First-principles data

* hexagonal GeO$_2$: PBE lowest optical phonon at the zone centre (negative if imaginary) 107.6 cm⁻¹
* Al$_2$CoCu intermetallic in P4/mmm, under uniaxial strain of +1.6% in the [110] direction: PBEsol lowest optical phonon at the zone centre (negative if imaginary) 153.4 cm⁻¹
* beryllium bromide BeBr$_2$ in Ibam: rev-vdW-DF2 lowest optical phonon at the zone centre (negative if imaginary) 52.28 cm⁻¹
* Hf$_2$AgCd intermetallic in P4mm, +3% biaxial strain parallel to (001): PET-OMAD-S (machine-learned potential) lowest optical phonon at the zone centre (negative if imaginary) 86.96 cm⁻¹
* molybdenum chromium nitride Mo$_2$CrN$_3$ in R$\bar{3}$c: MACE-MPA-0 (machine-learned potential) lowest optical phonon at the zone centre (negative if imaginary) 106.6 cm⁻¹
* AgCuAl intermetallic in P3m1: PBEsol lowest optical phonon at the zone centre (negative if imaginary) 83.14 cm⁻¹
* BaGa2H2 in P-3m1, +1.5% uniaxial strain along [0001]: PET-MAD-S 1.6 (machine-learned potential) lowest optical phonon at the zone centre (negative if imaginary) 96.62 cm⁻¹
* titanium tantalum carbide TiTaC$_2$ in P4/mmm, under uniaxial strain of +2% in the [100] direction: PBEsol lowest optical phonon at the zone centre (negative if imaginary) 237.3 cm⁻¹
* KHF$_2$ in I4/mcm: LDA lowest optical phonon at the zone centre (negative if imaginary) 102.3 cm⁻¹, mean electronic relative permittivity 2.027, long-wavelength refractive index (mean over directions) 1.424, birefringence (extraordinary less ordinary index) -0.021 [experiment: refractive index = 1.352 (at 589 nm, middle principal value)]
* rock-salt SrS in Fm-3m, +1% uniaxial strain along [001]: PBEsol+D3(BJ) lowest optical phonon at the zone centre (negative if imaginary) 184.0 cm⁻¹
* tantalum tungsten titanium oxide Ta$_2$WTiO$_8$ in Pm: MACE-MPA-0 (machine-learned potential) (remark: doubtful: it relaxed to a cell whose proportions differ from the given one's by over 8%) lowest optical phonon at the zone centre (negative if imaginary) 57.28 cm⁻¹
* ordered AlAs$_{0.5}$Sb$_{0.5}$ in P$\bar{4}$m2: PET-MAD-S 1.6 (machine-learned potential) lowest optical phonon at the zone centre (negative if imaginary) 83.55 cm⁻¹
* Cs2HF in R-3m: LDA (remark: doubtful) lowest optical phonon at the zone centre (negative if imaginary) 47.51 cm⁻¹
* Al$_3$SbAs$_2$ in P3m1: MACE-MPA-0 (machine-learned potential) lowest optical phonon at the zone centre (negative if imaginary) 55.23 cm⁻¹
* CdHgSSe in R3m, -2% biaxial strain in the (0001) plane: revPBE lowest optical phonon at the zone centre (negative if imaginary) 19.48 cm⁻¹
* W$_2$NbCN$_2$ in Pm: MACE-MPA-0 (machine-learned potential) lowest optical phonon at the zone centre (negative if imaginary) 68.93 cm⁻¹
* FeCo$_2$PtNi$_4$ intermetallic in P$\bar{4}$m2: EAM (force field) lowest optical phonon at the zone centre (negative if imaginary) 116.0 cm⁻¹
* WVSi in I4mm: PET-OMat-S (machine-learned potential) lowest optical phonon at the zone centre (negative if imaginary) 193.6 cm⁻¹
* ilmenite-type ZnSnO$_3$ in R$\bar{3}$: PBE lowest optical phonon at the zone centre (negative if imaginary) 104.5 cm⁻¹
* iron silicide Fe$_3$Si in Fm$\bar{3}$m: SevenNet-l3i5 (machine-learned potential) lowest optical phonon at the zone centre (negative if imaginary) 177.7 cm⁻¹
* tin zinc oxide Sn$_2$Zn$_3$O$_5$ in Imm2: SevenNet-l3i5 (machine-learned potential) lowest optical phonon at the zone centre (negative if imaginary) 44.52 cm⁻¹
* ZrPtS$_2$Se$_2$, isolated sheet: GFN1-xTB (tight binding) (remark: doubtful: this method may have relaxed the cell to another structure than the given one) lowest optical phonon at the zone centre (negative if imaginary) 54.32 cm⁻¹
* Li2PdCd in Fm-3m: PBE lowest optical phonon at the zone centre (negative if imaginary) 85.26 cm⁻¹
* BaHfZn$_2$ intermetallic in P4/mmm, under uniaxial strain of +1% in the [110] direction: SevenNet-l3i5 (machine-learned potential) (remark: doubtful: it relaxed to a cell whose proportions differ from the given one's by over 8%) lowest optical phonon at the zone centre (negative if imaginary) 60.90 cm⁻¹
* Ga$_3$PSb$_2$ in Imm2: SevenNet-l3i5 (machine-learned potential) lowest optical phonon at the zone centre (negative if imaginary) 61.79 cm⁻¹
* Cu2GaAlO4 in P-3m1, +1.2% biaxial strain in the (10-10) plane: PBEsol lowest optical phonon at the zone centre (negative if imaginary) 66.61 cm⁻¹
* dhcp Pd, +1% biaxial strain parallel to (0001): PET-OMat-S (machine-learned potential) lowest optical phonon at the zone centre (negative if imaginary) 54.58 cm⁻¹
* cubic BaTiO3 in Pm-3m: PBE lowest optical phonon at the zone centre (negative if imaginary) -249.5 cm⁻¹, mean electronic relative permittivity 6.802 [experiment: BaTiO3 (P4mm): electronic permittivity = 5.8 (from n squared)]
* SnSi$_2$CGe$_2$ in P3m1: PBEsol lowest optical phonon at the zone centre (negative if imaginary) 64.56 cm⁻¹
* InAlPAs in Pmm2, -4.5% biaxial strain parallel to (001): PBEsol lowest optical phonon at the zone centre (negative if imaginary) 68.04 cm⁻¹
* HfTaC2 in R3m: PET-OMAD-S (machine-learned potential) lowest optical phonon at the zone centre (negative if imaginary) 90.86 cm⁻¹
* cubic perovskite CaMoO3 in Pm-3m, at 12 GPa: PBEsol lowest optical phonon at the zone centre (negative if imaginary) 73.64 cm⁻¹